Simulation summary

crystal; system; theory; remark; surface-normal component of the infrared intensity per cell [km/mol]
bare α-quartz SiO2(0001), closed by siloxane bridges; "band of the antisymmetric C-H stretch of CH3 bonded to N (the higher in wavenumber of 2 such; one mode per cell) at the reacting site after the step SiMe3(NMe2) → SiMe3* + NMe2*, 1.4 nm² cell"; PBEsol; "not checked against measurements; the product may have lower forms"; 0.4